Calculated properties

crystal	symmetry	theory	result
RhV₆As	Pm3̄	r²SCAN	mean Bader basin volume (V) 11.2 Å³; mean Bader basin volume (Rh) 20.2 Å³; mean Bader basin volume (As) 18.9 Å³
IrRhBa₂N₂	Pmmm	r²SCAN	resistivity times mean free path along worst axis 133 ×10⁻¹⁶ Ω m²
SrGaAtO6	P-31c	r²SCAN+SOC	valence spin splitting 0.00 meV; valence spin splitting coefficient α 0.00 eV Å; conduction spin splitting 0.00 meV; conduction spin splitting coefficient α 0.00 eV Å
KMnPO3F3	P21/c	r²SCAN+U	electron density of states mass 11 m_e; effective density of conduction states at 300 K 9.7e+20 per cm³; distance to the next conduction band of its spin 0.00 eV; distance to the conduction bottom of the other spin 2.02 eV; hole mass 2.9 m_e; hole density of states mass 2.6 m_e
La2Rh3Al5	Ibam	r²SCAN	volume 19 Å³ per atom
Pt₆Pd₅Hf	P2/m	r²SCAN	mean Bader basin volume (Hf) 11.3 Å³; mean Bader basin volume (Pd) 14.4 Å³; mean Bader basin volume (Pt) 17.0 Å³
Fe₆MnV	Pm3̄	r²SCAN	energy of formation 0.0 eV per atom
NbSbO₅	C2/c	r²SCAN+SOC	valence spin splitting 0.00 meV; valence spin splitting coefficient α 0.00 eV Å; conduction spin splitting 0.00 meV; conduction spin splitting coefficient α 0.00 eV Å